{"compound": "Ni2TiSn", "space_group": "Fm-3m", "system": "r2SCAN structure", "method": "r²SCAN + spin-orbit coupling", "remark": "the lattice has imaginary phonons at 295 K in one or more functionals", "ρ₀λ product (constant mean free path approximation) [×10⁻¹⁶ Ω m²]": 12.9}
{"compound": "SrRu2P2", "space_group": "I4/mmm, no. 139", "system": "r2SCAN-optimized geometry", "method": "PBEsol", "ρ₀λ product along a (constant mean free path approximation) [×10⁻¹⁶ Ω m²]": 19.5, "(ρ₀λ)_c, constant mean free path [×10⁻¹⁶ Ω m²]": 22.7, "resistivity times electron mean free path (same λ for all states, from the directional mean of the conductivity) [×10⁻¹⁶ Ω m²]": 20.4}
{"compound": "Hf5CuPb3", "space_group": "P6_3/mcm, no. 193", "system": "r2SCAN-optimized geometry", "method": "r2SCAN", "ρ₀λ product along a (constant mean free path approximation) [×10⁻¹⁶ Ω m²]": 37.8, "(ρ₀λ)_c, constant mean free path [×10⁻¹⁶ Ω m²]": 9.68, "resistivity times electron mean free path (same λ for all states, from the directional mean of the conductivity) [×10⁻¹⁶ Ω m²]": 19.2}
{"compound": "Pd5CdP", "space_group": "P4/mmm", "system": "r2SCAN structure", "method": "LAK", "ρ₀λ product along a (constant mean free path approximation) [×10⁻¹⁶ Ω m²]": 17.6, "(ρ₀λ)_c, constant mean free path [×10⁻¹⁶ Ω m²]": 13.5, "resistivity times electron mean free path (same λ for all states, from the directional mean of the conductivity) [×10⁻¹⁶ Ω m²]": 16.0}
{"compound": "ZrCd", "space_group": "P4/nmm", "system": "r2SCAN structure", "method": "LAK", "ρ₀λ product along a (constant mean free path approximation) [×10⁻¹⁶ Ω m²]": 11.2, "(ρ₀λ)_c, constant mean free path [×10⁻¹⁶ Ω m²]": 22.5, "resistivity times electron mean free path (same λ for all states, from the directional mean of the conductivity) [×10⁻¹⁶ Ω m²]": 13.5}
{"compound": "Pt2In3", "space_group": "P-3m1, no. 164", "system": "r2SCAN-optimized geometry", "method": "LAK", "ρ₀λ product along a (constant mean free path approximation) [×10⁻¹⁶ Ω m²]": 16.2, "(ρ₀λ)_c, constant mean free path [×10⁻¹⁶ Ω m²]": 30.9, "resistivity times electron mean free path (same λ for all states, from the directional mean of the conductivity) [×10⁻¹⁶ Ω m²]": 19.2}
{"compound": "LaAl", "space_group": "Cmcm, no. 63", "system": "crystal structure from r²SCAN, lattice constants ordered c < b < a", "method": "HSE06", "ρ₀λ product along a (constant mean free path approximation) [×10⁻¹⁶ Ω m²]": 60.0, "ρ₀λ product along b (constant mean free path approximation) [×10⁻¹⁶ Ω m²]": 41.0, "(ρ₀λ)_c, constant mean free path [×10⁻¹⁶ Ω m²]": 30.3, "resistivity times electron mean free path (same λ for all states, from the directional mean of the conductivity) [×10⁻¹⁶ Ω m²]": 40.5}
{"compound": "skutterudite LaOs4P12", "system": "r2SCAN-optimized geometry", "method": "r2SCAN", "ρ₀λ product (constant mean free path approximation) [×10⁻¹⁶ Ω m²]": 43.5}
{"compound": "L12 PtCu3", "method": "TASK", "remark": "not checked against measurements", "ρ₀λ product (constant mean free path approximation) [×10⁻¹⁶ Ω m²]": 8.71}
{"compound": "VCoB3", "space_group": "Cmcm, no. 63", "system": "relaxed using the r2SCAN functional, c the shortest axis and b the longest", "method": "HSE06", "ρ₀λ product along a (constant mean free path approximation) [×10⁻¹⁶ Ω m²]": 11.1, "ρ₀λ product along b (constant mean free path approximation) [×10⁻¹⁶ Ω m²]": 31.1, "(ρ₀λ)_c, constant mean free path [×10⁻¹⁶ Ω m²]": 10.8, "resistivity times electron mean free path (same λ for all states, from the directional mean of the conductivity) [×10⁻¹⁶ Ω m²]": 13.9}
{"compound": "hexagonal BaTiS3", "space_group": "P6_3/mmc, no. 194", "system": "r2SCAN-optimized geometry", "method": "r2SCAN", "remark": "its Fermi surface is small, so slight doping could change this greatly; it has a gap, or nearly one, in some functional, so may be no metal", "ρ₀λ product along a (constant mean free path approximation) [×10⁻¹⁶ Ω m²]": 431, "(ρ₀λ)_c, constant mean free path [×10⁻¹⁶ Ω m²]": 399, "resistivity times electron mean free path (same λ for all states, from the directional mean of the conductivity) [×10⁻¹⁶ Ω m²]": 419}
{"compound": "CaPd2As2", "space_group": "I4/mmm, no. 139", "system": "r2SCAN-optimized geometry", "method": "r2SCAN", "ρ₀λ product along a (constant mean free path approximation) [×10⁻¹⁶ Ω m²]": 17.6, "(ρ₀λ)_c, constant mean free path [×10⁻¹⁶ Ω m²]": 10.4, "resistivity times electron mean free path (same λ for all states, from the directional mean of the conductivity) [×10⁻¹⁶ Ω m²]": 14.3}
{"compound": "BaPtIn2", "space_group": "Cmcm, no. 63", "system": "r2SCAN cell and atomic positions, with b > c > a", "method": "HSE06", "ρ₀λ product along a (constant mean free path approximation) [×10⁻¹⁶ Ω m²]": 23.2, "ρ₀λ product along b (constant mean free path approximation) [×10⁻¹⁶ Ω m²]": 24.5, "(ρ₀λ)_c, constant mean free path [×10⁻¹⁶ Ω m²]": 19.4, "resistivity times electron mean free path (same λ for all states, from the directional mean of the conductivity) [×10⁻¹⁶ Ω m²]": 22.1}
{"compound": "Zr5CuBi3", "space_group": "P6_3/mcm, no. 193", "system": "r2SCAN-optimized geometry", "method": "HSE06", "ρ₀λ product along a (constant mean free path approximation) [×10⁻¹⁶ Ω m²]": 40.3, "(ρ₀λ)_c, constant mean free path [×10⁻¹⁶ Ω m²]": 13.6, "resistivity times electron mean free path (same λ for all states, from the directional mean of the conductivity) [×10⁻¹⁶ Ω m²]": 24.4}
{"compound": "A15 V3As", "system": "r2SCAN-optimized geometry", "method": "r²SCAN + spin-orbit coupling", "ρ₀λ product (constant mean free path approximation) [×10⁻¹⁶ Ω m²]": 24.6}
{"compound": "BaOs4Sb12 skutterudite", "system": "r2SCAN-optimized geometry", "method": "r²SCAN + spin-orbit coupling", "ρ₀λ product (constant mean free path approximation) [×10⁻¹⁶ Ω m²]": 39.0}